Task: estimate the r²SCAN result for an O atom (bonded to 3 In and 1 Zn at 1.97 to 2.52 Å) in a-InGaZnO (In:Ga:Zn = 5:1:3) (defect-free, quenched sample 1) (remark: such values missed their lab check; a learned potential made the glass).
Answer: ¹⁷O quadrupole coupling constant (C_Q) 3.97 MHz and electric field gradient asymmetry parameter 0.65

Task: estimate the ωB97M-V//ωB97X-D3(BJ) result for the gas-phase ion-pair dissociation e⁻ + RuH2(PF3)4 → RuH(PF3)4⁺ + H⁻ + e⁻ (remark: not checked against measurements).
Answer: thermochemical threshold at 0 K 9.73 eV

Task: estimate the transition-state theory on optB88-vdW//r2SCAN+rVV10 result for Mo(CO)6 adsorbed on a full inhibitor layer of ethanol (bound by EtOH → C2H5O* + ½ H2; 6.7 per nm²), less one molecule per cell, on bare W(110) slab (1.48 nm² cell, gas at 10 Pa) (remark: not checked against measurements; the reference layer relaxed to a lower form; with estimated vibrations).
Answer: log10 of the equilibrium fractional coverage by the intact molecule at 250 °C, ignoring reactions -9.4

Q: What does PBEsol on HSE06 geometries give for a defect pair of an oxygen monovacancy and an oxygen monovacancy in hafnium zirconium oxide (HfZrO4) (space group Pc, monoclinic) (polar orthorhombic phase, Hf and Zr in alternate (001) planes, charge -1, spin 1/2, on the O site with 2 Hf and 2 Zr at a mean 2.19 Å and the O site with 2 Hf and 2 Zr at a mean 2.19 Å, about C1 symmetry, nucleus: Zr with 6 O at 2.07 to 2.24 Å, 3.4 Å from the atom with the most spin) (remark: this charge is never the stable one)?
A: The Voronoi spin population of the atom is 0.080 electrons.